First-principles data

| compound | symmetry | case | method | remark | result | measured |
|---|---|---|---|---|---|---|
| ordered CaAl3.5Ga0.5O7 | P1 | - | HSE06@PBE | - | calculated band gap 5.45 eV | - |
| rocksalt tin telluride | - | (001) face, 9.4 Å thick layer | WC | doubtful: it includes the strain energy of another functional's geometry | γ_surf 0.28 J/m² | - |
| Al2Cu | C2/m | - | revPBE+D3(BJ) | doubtful | density of states within about 0.4 eV of the Fermi energy 0.335 states/eV per atom | - |
| ordered CdS0.5Se0.5 | R-3m | V_Se (q = 0), supercell of 28 atoms | DFT (PBE) | - | density of states within about 0.4 eV of the Fermi energy 0.118 states/eV per atom | - |
| HgCdSTe | R3m | (11-20) surface, 4.4 Å film | DFT (PBEsol) | doubtful: it includes the strain energy of another functional's geometry | γ_surf 0.23 J/m² | - |
| ordered NaMg0.5Zn0.5As | P-4m2 | Na_Mg (q = 0), biaxially strained by -2% in the (001) plane, cell of 24 atoms | DFT (PBEsol) | - | calculated widest DOS gap near the Fermi level EF 0.480 eV; calculated E_LUMO − E_HOMO 0.000 eV | - |
| BaMg2Zn2Si3 | P-4m2 | - | PBE+D3(BJ) | - | density of states within about 0.4 eV of the Fermi energy 0.176 states/eV per atom | - |
| WSO6 | R-3 | - | r2SCAN meta-GGA | doubtful: it includes the strain energy of another functional's geometry | ΔE_mix vs. R-3c WO3 and R-3c SO3 -76.54 meV per atom | - |
| ordered Cd0.2Mg0.8Se0.2Te0.8 | R-3m | V_Te (q = 0) (next to 3 Cd and 3 Mg), supercell of 30 atoms | rev-vdW-DF2 | - | density of states within about 0.4 eV of the Fermi energy 0.128 states/eV per atom | - |
| Y2Al3SnSi | Cm | (010) face, 8.2 Å thick layer | DFT (PBEsol) | - | mean nearest-neighbor separation 2.721 Å; extent of the slab's atomic coordinates along the surface normal 7.099 Å; shortest interatomic distance 2.519 Å | - |
| zirconia (ZrO2) | P4_2/nmc | (100) face, 3.6 Å thick layer | PET-OMAD-S (machine-learned potential) | - | γ_surf 0.95 J/m² | ZrO2 (tetragonal, P42/nmc): mean surface energy 0.9 J/m² (nanostructure, surface enthalpy, nanocrystalline samples, area from XRD crystallite size, oxide melt solution calorimetry) |
| cobalt disilicide (CoSi2) | - | (110)-oriented film, ca. 11 Å thick, outermost silicon exchanged for copper | WC | - | magnetic moment 0.06 μB/atom | - |
| ordered Ge0.5Si2.5N4 | I-4 | V_N (q = 0) (next to 1 Ge and 2 Si), supercell of 28 atoms | DFT (PBEsol) | - | total magnetization of the cell 1 μ_B; maximum site-projected spin moment 0.069 μ_B | - |
| VSnS4 | C2/m | - | r2SCAN+rVV10 | - | density of states within about 0.2 eV of the Fermi energy 0.296 states/eV per atom; spin polarisation near the Fermi level 88.11 %; maximum site-projected spin moment 1.175 μ_B | - |
| InN | F-43m | (110) surface, 12.5 Å film | AM05 | - | E_vac − E_CBM 4.71 eV | InN (P63mc): electron affinity 5.8 eV (approximate value) |
| Nb6SnPb | Pm-3 | - | MACE-MPA-0 (machine-learned potential) | - | incompressibility 135 GPa | - |
| ScSbSe2Te | R3m | - | MACE-MPA-0+D3(BJ) (machine-learned potential) | - | volume per atom 26.2 A^3/atom | - |
| ordered In0.5Ga0.5Se | - | V_In (q = 0) in a sheet, supercell of 32 atoms | DFT (PBE) | doubtful | work function 5.88 eV | - |
| ordered BiSbS0.5Te2.5 | Pm | - | r2SCAN+D3(BJ) | doubtful: it includes the strain energy of another functional's geometry | enthalpy of formation -0.21 eV atom⁻¹ | - |
| BaPd2SbBi | Pmm2 | - | DFT (PBE) | - | cell parameter a 4.869 Å; lattice parameter b 4.878 Å; c-axis length 10.97 Å; ρ_calc 8.681 g/cm^3; mean nearest-neighbor separation 2.927 Å; shortest interatomic distance 2.714 Å | - |
| BAlAs2 | P3m1 | - | PBE+D3(BJ) | - | calculated band gap 0.22 eV | - |
| W5Mo2 | I4/mmm | - | TPSS | - | density of states within about 0.4 eV of the Fermi energy 0.510 states/eV per atom | - |
| NaMgP | Cmc21 | - | HSE03 | - | calculated band gap 1.37 eV | - |
| Ge2SSe | Pmc21 | sheet, 1 layer | DFT (PBEsol) | - | electron effective mass 0.27 m_e | - |